Simulation summary

Ba2Mg2As2O in C2/m | r2SCAN+SOC | n_i(900 K): 8e+15 per cm³
Pt2Ge3 in Pnma | r2SCAN+SOC (remark: The undoped crystal's own electrons and holes change the coefficient by 10 μV/K or more up to 10²¹ per cm³ at 300 K, up to 10²¹ at 600 K and up to 10²¹ at 900 K, and the second set's often at heavier doping and lower temperature too. Those values, of which some even have their sign reversed, hang on the overlap, and on giving electrons and holes the same relaxation time) | n_i(300 K): 5e+21 per cm³ | n_i(600 K): 5e+21 per cm³ | n_i(900 K): 5.1e+21 per cm³
Sc3VO7 in C222_1 | r2SCAN+SOC | n_i(900 K): 6.4e+15 per cm³
CaZnPb in P6_3mc | HSE06+SOC | n_i(300 K): 3.4e+20 per cm³ | n_i(600 K): 3.6e+20 per cm³ | n_i(900 K): 3.9e+20 per cm³
LaCuSi in P6_3/mmc | HSE06+SOC | n_i(300 K): 8.5e+20 per cm³ | n_i(600 K): 9e+20 per cm³ | n_i(900 K): 1e+21 per cm³
InSbTe3 in R3m | r2SCAN+SOC (remark: The undoped crystal's own electrons and holes change the coefficient by 10 μV/K or more up to 10¹⁹ per cm³ at 300 K, up to 10²⁰ at 600 K and up to 10²⁰ at 900 K, and the second set's often at heavier doping and lower temperature too. Those values, of which some even have their sign reversed, hang on the overlap, and on giving electrons and holes the same relaxation time. r2SCAN can close a real gap. HSE06 gives these bands a gap of 0.12 eV) | n_i(300 K): 1.2e+19 per cm³ | n_i(600 K): 3.5e+19 per cm³ | n_i(900 K): 7.8e+19 per cm³
Ba2CaGa2As4 in C2/m | r2SCAN+SOC (remark: The undoped crystal's own electrons and holes change the coefficient by 10 μV/K or more up to 10¹⁸ per cm³ at 300 K, up to 10²⁰ at 600 K and up to 10²⁰ at 900 K, and the second set's often at heavier doping and lower temperature too. Those values, of which some even have their sign reversed, hang on the gap, and on giving electrons and holes the same relaxation time. r2SCAN usually makes a gap too narrow. HSE06 gives these bands a gap of 0.52 eV) | n_i(300 K): 3.7e+17 per cm³ | n_i(600 K): 9.9e+18 per cm³ | n_i(900 K): 4e+19 per cm³
AsSeS in P2_1 | HSE06+SOC | n_i(900 K): 1.8e+15 per cm³
CuSe2Cl in P2_1/c | HSE06+SOC | n_i(900 K): 3.3e+16 per cm³
Sr2AgCuO4 in P4/mmm | r2SCAN+SOC (remark: The undoped crystal's own electrons and holes change the coefficient by 10 μV/K or more up to 10²¹ per cm³ at 300 K, up to 10²¹ at 600 K and up to 10²¹ at 900 K, and the second set's often at heavier doping and lower temperature too. Those values hang on the overlap, and on giving electrons and holes the same relaxation time. r2SCAN can close a real gap. HSE06 gives these bands no gap) | n_i(300 K): 1.4e+21 per cm³ | n_i(600 K): 1.5e+21 per cm³ | n_i(900 K): 1.5e+21 per cm³
BeZnSn2As4 in I-4 | r2SCAN+SOC (remark: The undoped crystal's own electrons and holes change the coefficient by 10 μV/K or more up to 10¹⁸ per cm³ at 900 K, and the second set's often at heavier doping and lower temperature too. Those values hang on the gap, and on giving electrons and holes the same relaxation time. r2SCAN usually makes a gap too narrow. HSE06 gives these bands a gap of 1.09 eV) | n_i(600 K): 1.5e+16 per cm³ | n_i(900 K): 4.1e+17 per cm³
Li2BaMg2Si2 in R-3m | HSE06+SOC | n_i(300 K): 1.4e+19 per cm³ | n_i(600 K): 4.3e+19 per cm³ | n_i(900 K): 8.6e+19 per cm³